Calculations on the fragmentation of gas-phase HfCl$_{3}$(NH$_{3}$)⁺ to NH$_{3}$⁺ and neutral HfCl$_{3}$ with ωB97M-V//ωB97X-D3(BJ) (remark: not checked against measurements) yield a ΔE$_{diss}$(0 K) of 5.29 eV.
Calculations on the 16 O atoms (those within 4 Å of the defect) at an O vacancy holding one H (charge -1; as H on metal; the missing O was bonded to 1 In and 2 Ga; nearest metals Ga at 1.5 Å, Zn at 1.6 Å, Zn at 2.3 Å, Ga at 2.5 Å and Ga at 3.0 Å) in amorphous InGaZnO4 with r²SCAN (remark: not checked against measurements; a learned potential made the glass; metals trap two of the electrons, and in HSE06 such forms are almost never as stable as charge +1; without the cell's charged background, about 0.2 eV higher per unit of positive charge) yield an initial-state ⟨E$_{B}$(defect) − E$_{B}$(no defect)⟩ for the O 1s level of the same atoms of 0.04 eV.
Calculations on the band of the Si-O stretch of OH bonded to Si (the lower in wavenumber of 2 such; one mode per cell) at the reacting site after the step O-SiH2I* + H2O → O-SiH2(OH)* + HI (earlier: SiH2I2 binds at O-H and loses I as HI) on α-cristobalite SiO2(101) with 4.9 single silanols per nm² (1.6 nm² cell) with GGA-PBEsol (remark: such values missed their lab check in r2SCAN+rVV10; the product may have lower forms) yield a vibrational frequency in the harmonic approximation of 842 cm⁻¹.
With TASK, we obtain for a substitutional aluminum defect (Al_In) near the interface of bixbyite In$_{2}$O$_{3}$(001) capped with amorphous Al$_{2}$O$_{3}$ (site in bixbyite In$_{2}$O$_{3}$, depth 6.6 Å, origin at interface 1) (remark: one site in one model; one charge is only metastable; the same calculation in HSE06 missed its lab check) an E(+1/0) − E$_{V}$ in bixbyite In$_{2}$O$_{3}$ of -0.09 eV.
Calculations on CHCHC(a) → CHC(a) + CH(a) at the Si-terminated WSi$_{2}$(112) surface, tetragonal polymorph with harmonic transition-state theory on rev-vdW-DF2 (remark: this method missed its lab check on barriers; a much lower path may exist) yield a log10(k$_{1}$/s⁻¹), forward step, T = 200 °C of -10.5, a log10(k$_{1}$/s⁻¹), forward step, T = 300 °C of -6.4 and a log10(k$_{1}$/s⁻¹), forward step, T = 400 °C of -3.5.
Calculations on cleavage fracture on a (111) plane decorated with Ge_Ag substitutional defects in silver in Fm$\bar{3}$m, #225 (Γ_Ge = 3.42 nm⁻² (1 per 4 primitive 2D cells), cell charge q = 0, cleaved between atomic planes spaced by 2.37 Å) with r²SCAN (remark: this method missed its lab check) yield a change in relaxed cleavage energy per germanium atom (energy of segregation from the crystal to the cleaved surface, negative means embrittlement) of -0.37 eV and a change in relaxed work of separation ΔW$_{sep}$/W$_{sep}$,0 relative to the pure crystal of -10.9 %.
With transition-state theory on rev-vdW-DF2//r²SCAN+rVV10, we obtain for the reaction Ru(dmbd)(CO)3 → Ru(dmbd)(CO)2* + CO* (Ru(dmbd)(CO)3 = tricarbonyl(2,3-dimethylbutadiene)ruthenium) on bare Mo(110) (1.12 nm² cell, gas at 10 Pa) (remark: this method missed its lab check on sticking probabilities; a lower path may exist; the product can fall back, so it assumes a further step that takes 1 s) a log10(net TOF / s⁻¹) at 150 °C, without competing reactions of 0.5, a log10(net TOF / s⁻¹) at 250 °C, without competing reactions of 0.4, a log10(net TOF / s⁻¹) at 350 °C, without competing reactions of 0.4 and a log10(net TOF / s⁻¹) at 450 °C, without competing reactions of 0.4.
Calculations on the reaction O-H* + HfCl4 → O-HfCl3* + HCl at a full inhibitor layer of iodoethane (bound by EtI → C2H5* + I*; 1.7 per nm²) on amorphous HfO$_{2}$ with 6.7 OH per 100 Å² of surface (cell footprint 1.19 nm², gas pressure set to 10 Pa) with transition-state theory on HSE06-D3(BJ)//r²SCAN+rVV10 (remark: not checked against measurements; one patch of a glass that a learned potential made; with estimated vibrations) yield a k$_{B}$ T² d ln k/dT for the reaction from the adsorbed state at 250 °C of 1.27 eV, a lg(k/s⁻¹) for the reaction starting from the adsorbed state, 250 °C of 0.8, a log10 of the reverse rate constant in s⁻¹ at 250 °C of 9.4 and a log10 of the reactive sticking coefficient at 250 °C of -0.1.
With optB88-vdW//rev-vdW-DF2, we obtain for formation of cyclo[CCCH$_{2}$CH$_{2}$CCHCH$_{2}$CH]* and H* from cyclo[CCCH$_{2}$CH$_{2}$CHCHCH$_{2}$CH]* on the Ru(0001) facet (remark: the same calculation in rev-vdW-DF2 missed its lab check) an activation energy from the adsorbed reactant of 0.34 eV.
Calculations on an In atom (bonded to 6 O; 3.93 Å from the defect) at an O vacancy (charge 0; the missing O was bonded to 4 In; nearest metals In at 1.6 Å, In at 2.0 Å, In at 2.2 Å, In at 2.6 Å and Ga at 3.7 Å) in a-InGaZnO (In:Ga:Zn = 4:1:1) with r²SCAN (remark: such values missed their lab check, which had only other elements; a learned potential made the glass; it may ionize in a larger cell) yield a ¹¹⁵In C_Q of 290 MHz and an asymmetry η$_{Q}$ of the quadrupole coupling tensor of 0.24.
Calculations on the gas-phase reaction Hf(SiH3)(OMe)3 → Hf(SiH3)(OMe)2 + OMe with a collision-limit estimate on ωB97M(2)//PBE0-D3(BJ) (remark: not checked against measurements) yield a log10 of an upper bound on the high-pressure rate constant in s⁻¹ at 200 °C of -38.5, a log10 of an upper bound on the high-pressure rate constant in s⁻¹ at 300 °C of -28.3 and a log10 of an upper bound on the high-pressure rate constant in s⁻¹ at 400 °C of -21.1.
Calculations on self-trapped holes (a peroxide at charge +2) in amorphous In-Zn oxide (In:Zn = 1:3) (mean over sites at the top of the valence band, Fermi level at the conduction band minimum, against the perfect film) with HSE06 (relaxed in HSE06) (remark: a learned potential made the glass; not checked against measurements, and a related check on crystals missed) yield a ΔE$_{f}$ (charge +2) of 2.57 eV and a ΔE$_{f}$ (charge +1) of 1.58 eV.
Calculations on aqueous-phase H$_{2}$O$_{2}$ oxidation of the Ge-H bond in the GeH(GeH$_{3}$)$_{2}$-H cluster model of Ge (no further explicit waters, etchant at 1 mol/L, one-step oxidation) with B3LYP-D4/C-PCM (remark: this method missed its lab check; a closed shell was kept, though an open one is lower; B3LYP-D4 and ωB97M-V disagree, so the saddle may be misplaced; ωB97M-V's barriers for Ge and SiGe are far above those from measured etch rates) yield a ΔG(lower → upper point) at T = 25 °C using the barrier-determining pair from ωB97M-V of 109.0 kJ/mol.
With optB88-vdW//rev-vdW-DF2, we obtain for bond scission in adsorbed H$_{2}$O$_{2}$ to give 2 OH* on Rh(111) (remark: not checked against measurements) an energy of reaction with all species adsorbed separately of -2.83 eV.
Calculations on gaseous W(N2) (name: (dinitrogen)tungsten) with B2GP-PLYP-D3(BJ)//ωB97X-D3(BJ) (remark: not checked against measurements; includes a large, rough spin-orbit shift; a ground state's spin is unsure) yield a vertical IP of 7.01 eV, an IP_ad of 6.99 eV and an electron affinity at the fixed neutral geometry of 0.57 eV.
With optB88-vdW//r²SCAN+rVV10, we obtain for the reaction OH* + aniline → NHPh* + H2O on native-oxide model for ruthenium consisting of a disordered RuO$_{2}$ layer on Ru(0001) with 3.8 OH per square nanometre (1.57 nm² of surface per supercell) (remark: not checked against measurements; its electronic state is in doubt; one patch of a glass that a learned potential made) a reaction energy to the adsorbed products, relative to the separated reactants of -0.83 eV, a reaction energy including product desorption, relative to the separated reactants of 0.00 eV and a reaction energy for desorption of the gaseous product of 0.84 eV.
With transition-state theory on r²SCAN+rVV10, we obtain for the reaction Ru(EtCp)2 → C14H17Ru* + H* (by C-H scission; Ru(EtCp)2 = bis(ethylcyclopentadienyl)ruthenium) at a full inhibitor layer of diethyl sulfide (bound by Et2S → C4H9S* + ½ H2; 2.7 per nm²) on clean copper (111) surface (cell footprint 1.48 nm², gas pressure set to 10 Pa) (remark: not checked against measurements; an unconfirmed saddle; assumes that the H is carried off; the inhibitors move aside, over an unknown barrier; with estimated vibrations) a log10(net TOF / s⁻¹) at 150 °C, without competing reactions of -11.6, a log10(net TOF / s⁻¹) at 250 °C, without competing reactions of -9.5 and a log10(net TOF / s⁻¹) at 350 °C, without competing reactions of -8.0.
Calculations on polar o-HfO$_{2}$ with 6.25% of the cations replaced by Sc and 1.56% of the O sites left vacant as compensation ((001) layer strained biaxially by -3%, random alloy modelled by a single Hf$_{30}$Sc$_{2}$O$_{63}$ SQS, no domain walls, long axis as 1 and polarization direction as 3, fluorite taken as the nonpolar reference) with r²SCAN (remark: not checked against measurements) yield an elastic modulus C44 of 95 GPa, an elastic modulus C55 of 103 GPa and an elastic modulus C66 of 150 GPa.
Calculations on the reaction PCl3 → PCl2* + Cl* (opening one of the surface's Si-Ge bonds) on H-terminated Si$_{0.5}$Ge$_{0.5}$(100)-(2×1) (one H per dimer atom) (cell footprint 1.22 nm², gas pressure set to 10 Pa) with transition-state theory on optB88-vdW//r²SCAN+rVV10 (remark: r2SCAN+rVV10 missed its lab check on sticking probabilities; a lower path may exist; one random arrangement of the alloy; with estimated vibrations) yield a lg(k/s⁻¹) for the reaction starting from the adsorbed state, 250 °C of -1.0.
Calculations on a Zn atom (bonded to 5 O; to 4 O without the defect; 3.93 Å from the defect) at interstitial H (charge -1; as a hydroxyl; nearest metals Zn at 2.3 Å, Zn at 2.5 Å, Zn at 2.6 Å, In at 2.9 Å and Zn at 2.9 Å) in a-InGaZnO (In:Ga:Zn = 1:1:2) with r²SCAN (remark: not checked against measurements; a learned potential made the glass; it may ionize in a larger cell; metals trap two of the electrons, and in HSE06 such forms are almost never as stable as charge +1; includes a lasting rearrangement of the glass; without the cell's charged background, about 0.2 eV higher per unit of positive charge; with the core hole its sign may differ) yield an initial-state chemical shift of the Zn 1s binding energy from its mean in the defect-free film of 0.02 eV and an initial-state Zn 1s core-level shift (CLS) from the same atom's binding energy in the pristine structure of -0.12 eV.
With TASK on r²SCAN+rVV10 geometries, we obtain for Nb-doped 2H-MoS$_{2}$ (P63/mmc) with 4.17% of Mo sites substituted (7.7×10²⁰ cm⁻³) (periodically doped bulk layered solid, neutral dopants, cell held at the pristine r2SCAN+rVV10 size and shape, no spin-orbit interaction) (remark: not checked against measurements; the band edge that is followed isn't the host's outermost in this method) a calculated host E$_{g}$ without dopants of 1.225 eV.
Calculations on tetrakis(tert-butoxo)hafnium adsorbed on a full inhibitor layer of acetylacetone (enol) (bound by Hacac + NH2* → C5H7O2* + NH3; 3.4 per nm²), less one molecule per cell, on amorphous Si$_{3}$N$_{4}$ with 4.3×10¹⁴ cm⁻² NH$_{2}$ and 4.3×10¹⁴ cm⁻² NH (cell footprint 1.16 nm², gas pressure set to 10 Pa) with transition-state theory on rev-vdW-DF2//r²SCAN+rVV10 (remark: not checked against measurements; crowded by its periodic images; one patch of a glass that a learned potential made; the slab has a lower form; with estimated vibrations) yield a base-10 logarithm of the equilibrium fractional coverage of the intact adsorbate at 250 °C, without reactions of -8.4.
With r²SCAN molecular dynamics, we obtain for one impact of a neutral 14.3 eV Xe atom on clean (111) surface of platinum (projectile launched 45° from the normal, aimed to miss one top-layer platinum atom by 1.69 Å and another by 0.41 Å, 0 K substrate, depths taken from the highest host atom, negative above it) (remark: one trajectory, not a mean) a projectile depth position (t = 1.3 fs) of -4.26 Å, a projectile depth position (t = 16.5 fs) of -3.77 Å, a projectile depth position (t = 30.6 fs) of -3.30 Å, a projectile depth position (t = 44.8 fs) of -2.84 Å, a projectile depth position (t = 59 fs) of -2.39 Å and a projectile depth position (t = 74.2 fs) of -1.98 Å.
With HSE06 on r²SCAN geometries, we obtain for an O atom (bonded to 1 In, 1 Ga and 1 Zn; 3.04 Å from the defect) at an O vacancy holding one H (charge +1; as H on metal; the missing O was bonded to 2 In and 2 Zn; nearest metals Zn at 1.8 Å, In at 2.2 Å, Zn at 2.6 Å, In at 3.1 Å and Ga at 3.1 Å) in a-InGaZnO (In:Ga:Zn = 3:1:1) (remark: such values missed their lab check; a learned potential made the glass) a ¹⁷O QCC (C_Q) of 5.29 MHz.
With r²SCAN, we obtain for interstitial C next to interstitial H in diamond cubic Si in Fd-3m (charge +1, Cs symmetry, atom: the defect's H, with 1 C as neighbours) a maximum eigenvalue of the atom's 3×3 on-site Hessian block (all other atoms frozen) of 30.1 eV/Å², a self-force constant along the middle principal axis with the rest of the lattice frozen of 4.08 eV/Å², an on-site force constant along the softest direction (all other atoms fixed) of 3.37 eV/Å² and a harmonic zero-point energy difference (H minus D) of 86 meV.
With r²SCAN, we obtain for an O atom (neighbours Ga at 1.88 Å (which has 4 O), Zn at 1.95 Å (3 O), Zn at 2.23 Å (4 O), In at 2.23 Å (6 O); 2.42 Å from the defect) at an O vacancy (charge +1; the missing O was bonded to 2 In and 2 Zn; nearest metals Zn at 1.8 Å, Zn at 1.9 Å, In at 2.2 Å, In at 2.6 Å and Ga at 3.3 Å) in amorphous In-Ga-Zn oxide (In:Ga:Zn = 2:1:2) (remark: not checked against measurements; a learned potential made the glass; it may ionize in a larger cell; this form is never the stable one in HSE06) an isotropic ¹⁷O hyperfine constant a$_{iso}$ of -50.3 MHz, a ¹⁷O hyperfine principal value (smallest in magnitude) of -42.4 MHz, an intermediate-magnitude principal value of the ¹⁷O hyperfine tensor of -42.6 MHz and a largest-magnitude ¹⁷O A-tensor principal component of -65.9 MHz.
Calculations on aqueous Si(OH)2-O in the ring Si(OH)2O(Si(OH)2O)3 (initial state, bond at the dash not yet attacked) with B3LYP-D4/C-PCM yield a length of the Si–O bond to the leaving group of 1.638 Å.
With rev-vdW-DF2 on r²SCAN+rVV10 geometries, we obtain for the reaction Si-CH3 + HF → Si-F + CH4 of one molecule with one Si-CH3 bond in organosilicate glass (SiCOH) with CH3/Si = 1/3 (Si$_{30}$C$_{10}$O$_{55}$H$_{30}$ model) (on average for 3 bonds taken as representative) (remark: the same calculation in r2SCAN+rVV10 missed its lab check on reaction energies; the glass is a bond-switching model) a reaction energy ΔE (from the isolated molecule and bare glass, byproduct released as gas, negative if favorable) of -1.36 eV.
With B2GP-PLYP-D3(BJ)//ωB97X-D3(BJ), we obtain for the gas-phase dissociative ionization e⁻ + SiMe3(OiPr) → SiMe3⁺ + OiPr + 2 e⁻ (remark: not checked against measurements) a thermochemical threshold at 0 K of 11.28 eV.
With ωB97M(2)//PBE0-D3(BJ), we obtain for the gas-phase reaction Pt(CO)3(PF3) → Pt(CO)2(PF3) + CO (remark: not checked against measurements) a bond dissociation enthalpy at 298 K of 72.8 kJ/mol.
With LAK + Boltzmann transport with a constant relaxation time, we obtain for B1 Si2 Ti6 in P$\bar{6}$2m, #189 (cell and coordinates from the r²SCAN meta-GGA) (remark: the same calculation in r2SCAN missed its lab check on Hall coefficients for a constant mean free path; so anisotropic that a polycrystal's value can lie far from the mean) an initial slope dρ_H/dB of the ordinary Hall resistivity for B ∥ a at 295 K (negative if electron-like) of 1.85 ×10⁻¹⁰ m³/C, a low-field ordinary R$_{H}$ (295 K, H ∥ c) of 8.00 ×10⁻¹⁰ m³/C and a direction-averaged ordinary low-field Hall coefficient R$_{H}$ at 295 K (negative for electrons) of 3.90 ×10⁻¹⁰ m³/C.
Calculations on RP-phase Sr$_{2}$TiO$_{4}$ co-doped with 2 K at the Sr site and 2 Ta at the Ti site per 4 f.u. (lowest arrangement found, stress-free, space group Cm, the ideal Ruddlesden-Popper cell's axes a ≤ b) with GGA-PBEsol (remark: not checked against measurements; functionals disagree on whether it's polar; the cell is polar, so this may be a frozen ferroelectric's response; its symmetry isn't settled; includes local shifts around the defects) yield an ionic polarisation (point-charge model, formal valences) of 4.7 μC/cm2.